harmonic transition-state theory on r2SCAN+rVV10//rev-vdW-DF2 gives the reaction N2H4* → 2 NH2* on Ir(111) precovered with 7.8 NH per nm² (1.03 nm² cell) (remark: the same calculation in rev-vdW-DF2 missed its lab check on clean surfaces' barriers; the barrier may be too high, as the path starts above the reactants' lowest state; the layer rearranges into a higher form than its reference, and a lower one may exist) a log10(k_rev/s⁻¹) at 300 °C, per site at unit coverages of -0.5.
r2SCAN+rVV10//rev-vdW-DF2 predicts that adsorbed CHCC on Ni/Si-terminated NiSi(111) (remark: the same calculation in rev-vdW-DF2 missed its lab check) has a ΔE_form (ref. CH4(g) and H2(g)) of 4.27 eV.
rev-vdW-DF2 gives Ru(10-11): NHNH* → 2 NH* a nitrogen–nitrogen distance in the transition structure (bond being broken) of 1.89 angstrom, an imaginary frequency of the transition state (magnitude, rigid slab) of 560 1/cm, a net adsorbate charge at the transition state from Bader analysis of -0.89 e and a ZPE(TS) − ZPE(reactant state) of -0.10 eV.
ωB97M-V//ωB97X-D3(BJ) predicts that loss of neutral OH from InH(OH)2⁻ to form InH(OH)⁻ in the gas phase (remark: not checked against measurements) has a ΔE_diss(0 K) of 2.86 eV.
harmonic transition-state theory on RPBE//rev-vdW-DF2 gives ZnCl2* → ZnCl* + Cl* on Rh(111) precovered with 11.9 Zn/nm² (slab area 1.01 × 10⁻¹⁴ cm² per cell) (remark: the surface itself rearranges; an adsorbed state may be short-lived) a log10 of the forward rate coefficient in s⁻¹ at 200 °C of 12.2, a log10 of the forward rate coefficient in s⁻¹ at 300 °C of 12.2 and a log10 of the forward rate coefficient in s⁻¹ at 400 °C of 12.3.
HSE06 on r2SCAN geometries gives interstitial H (charge 0; as H on metal; nearest metals Zn at 1.7 Å, Zn at 1.7 Å, Zn at 3.3 Å, Ga at 3.4 Å and In at 3.5 Å) in amorphous In-Ga-Zn oxide (In:Ga:Zn = 1:1:4) (remark: not checked against measurements; a learned potential made the glass; the structure isn't a minimum in HSE06; this form is never the stable one in HSE06) an overall ESR hyperfine broadening from In, Ga and H nuclei (standard deviation σ) of 13.7 mT, an overall ESR hyperfine broadening from In, Ga and H nuclei (standard deviation σ, single dominant nucleus excluded) of 8.6 mT and a participation ratio (PR) of the spin density as a fraction of a roughly 160-atom cell of 0.050.
HSE06 (relaxed in HSE06) predicts that hydrogen interstitial (H_i) in a-In-Ga-Zn-O with In:Ga:Zn = 1:3:2 (remark: a learned potential made the glass; not checked against measurements; in r2SCAN it would probably ionise first at some sites) has a σ of the lowest single-hop Em over sites (H transfer from metal to metal, charge -1) of 0.34 eV.
one-shot HSE06 on r2SCAN+rVV10 orbitals and geometries predicts that a free-standing (101) film of 3 cation layers cut from tetragonal (P42/nmc) Hf0.5Zr0.5O2 (indexed on a 3.6 × 3.6 × 5.2 Å cell, Hf and Zr in alternate planes, with 4 H2O taken up on each face per 45 Å² cell) (remark: not checked against measurements; it may have no barrier to the lower form; sensitive to the arrangement of H; only metastable) has a ΔIP vs. bare film (bulk VBM reference, mean of both surfaces) of -1.81 eV.
RPBE predicts that Hf at the Cu(111)/TiN(111) coincidence interface with N-terminated TiN (area per solute 0.66 nm², supercell with 4:3 surface cells, rotation angle 30°, in-plane strains in TiN of -2.4% and -2.4%) (remark: the same calculation in r2SCAN missed its lab check; an idealized interface, with no sites tried inside the TiN; the two sides sheared, so it depends on the coverage) has a Rice-Wang change in work of separation per solute atom, solute on the TiN fracture surface (negative if embrittling) of -0.64 eV.
scalar-relativistic LDA gives a neutral Mg atom interacting with a neutral V atom in vacuum (lowest-lying state found, measured from the free-atom dissociation limit) (remark: not checked against measurements) a potential energy of interaction with the atoms 0.15 Å apart of 9659.7 eV, a potential energy of interaction with the atoms 0.2 Å apart of 5512.9 eV, a potential energy of interaction with the atoms 0.25 Å apart of 3461.1 eV, a potential energy of interaction with the atoms 0.3 Å apart of 2350.5 eV, a potential energy of interaction with the atoms 0.35 Å apart of 1648.6 eV and a potential energy of interaction with the atoms 0.4 Å apart of 1147.2 eV.
r2SCAN meta-GGA predicts that a free-standing 0.37 nm thick (101) film of Mo2N (I41/amd) (6 atomic layers, both faces Mo-terminated and cut 0.94 Å above the next Mo/N layer) (remark: magnetic here, unlike the bulk, perhaps spuriously) has a relaxed interlayer distance between layers 1 and 2 from the top of 0.656 angstrom, an optimized spacing between atomic layers 2 and 3 counted from the top surface (negative since the layers have crossed) of -0.154 angstrom and a relaxed interlayer distance between layers 3 and 4 from the top of 1.273 angstrom.
r2SCAN-D4//ωB97X-D3(BJ) predicts that the bimolecular gas-phase exchange Ga(CH3)3 + Zn(C2H5)2 → Ga(C2H5)(CH3)2 + Zn(C2H5)(CH3) (remark: not checked against measurements) has an enthalpy change from reactants to products at 298 K of -5.8 kJ/mol.
r2SCAN+rVV10 predicts that pseudomorphic Ni on W(100) (3 monolayers) (remark: the slab's magnetism may be an artefact) has a work function (WF) of 4.34 eV, a shortest distance between the first layer and substrate W atoms of 2.55 angstrom, a q_Bader per atom (first layer) of -0.36 e, an unsigned Hirshfeld spin moment per atom in the outermost layer of 1.09 μB and a d-band center of the top layer relative to the Fermi level of -1.73 eV.
DD-PBE0 predicts that oxygen vacancy in amorphous In–Ga–Zn–O (In:Ga:Zn = 4:1:1) (174-atom supercell, sample 3) (remark: a learned potential made the glass; not checked against measurements) has an energy separation EC − ET for the +2/0 transition between the lowest-energy sites of the two charge states of 0.02 eV.
HSE06 hybrid DFT predicts that the in-plane V_Se–V_Se complex in freestanding single-layer GaSe (remark: not checked against measurements) has an Eb (positive if bound) for neutral pair from neutral constituents of 0.27 eV.
r2SCAN+rVV10 predicts that wurtzite GaN with B on 4.17% of the cation sites ((0001) film at -3% biaxial strain, one quasi-random Ga46B2N48 cell, single domain) (remark: not checked against measurements) has a piezoelectric coefficient e33 of 0.39 C m⁻², a piezoelectric coefficient e31 of -0.71 C m⁻², a piezoelectric coefficient e15 of -0.46 C m⁻² and an effective e31 of a clamped film of -0.80 C m⁻².
DFT (PBEsol) gives randomly distributed N interstitials in CoSi (P213, cubic) (3.1 defects per 100 lattice sites) an atomic RMSD from ideal lattice sites of 0.12 angstrom, a largest principal strain against the perfect crystal at equal volume (in any cell, uncertain by up to 2 points) of 0.7 %, a mean coordination number (CN) of an interstitial with Si atoms of 2 and a mean coordination number (CN) of an interstitial with Co atoms of 2.7.
r2SCAN meta-GGA gives the Σ11 (113)[1-10] symmetric tilt grain boundary in rock-salt TiN (remark: not checked against measurements) an excess energy of the grain boundary per unit area of 2.696 J/m² and an excess volume per unit interface area of 1.03 angstrom.
LC-ωPBE-D3(BJ)/SMD//B3LYP-D4 with no outer waters gives the aqueous equilibrium [AsO2(HO2)2]⁻ + H2O2 + H2O ⇌ [As(HO2)3(OH)3]⁻ (ligand, in any protonation state: peroxide) (remark: not checked against measurements, and ωB97M-V/SMD's mean absolute error on binding constants is 8.1 log units) a log10 equilibrium constant (25 °C) of -4.5.
transition-state theory on r2SCAN+rVV10 gives one CO2 molecule in porous OSG low-k dielectric (SiCOH) with Si:CH3 = 3:2 (represented by Si27C18O45H54) (bottleneck of one cell, d(center–nearest atom) = 2.5 Å in the unperturbed host, guest–host d_min = 2.64 Å for O···H) (remark: not checked against measurements; the glass is a bond-switching model; may hold only below about 10^5 Pa; one of the path's saddles is unconfirmed, so the barrier may be too low; uncertain by an order of magnitude or more; a real film may be far more permeable) a log10 P at 25 °C for that cell (dilute-gas permeability P in mol/(m·s·Pa)) of -10.0.
ωB97X-D3(BJ) gives the bimolecular gas-phase exchange SiH2Cl2 + AlI3 → SiHCl2I + AlHI2 a length of the newly formed Si–I bond in the first product of 2.40 angstrom, a BO_Mayer(Si–I) of the new bond in product 1 of 1.21, a partial atomic charge (Hirshfeld) on Si in product 1 of 0.30 e, an Al-H distance (new bond, second product) of 1.57 angstrom, a MBO of the newly formed Al–H bond in product 2 of 0.96 and a Hirshfeld charge at the Al center of the second product of 0.41 e.
r2SCAN molecular dynamics gives one impact of a neutral 15 eV He atom on pristine W(100) (incident along the normal, on a line that passes 1.29 Å from W at the top and 1.64 Å from W at the top, slab at 0 K, at the moment of the greatest force on the projectile) (remark: one trajectory, not a mean) a force experienced by the projectile of 40.1 eV/Å, a d(projectile–nearest W) of 1.19 angstrom, a projectile depth below the topmost host atom (negative if above) of 0.10 angstrom and an Ek(projectile) of 1.30 eV.
rev-vdW-DF2 gives MoBr2 adsorbed on Mo(111) (remark: this method missed its lab check) an E_f [reference phases: Mo(s), HBr(g), H2(g)] of -4.45 eV.
r2SCAN meta-GGA predicts that the Ru interstitial (Ru_i) in NbN (P-6m2, hexagonal) (remark: not checked against measurements) has a dissolution energy of Ru, referenced to bulk Ru of 10.47 eV.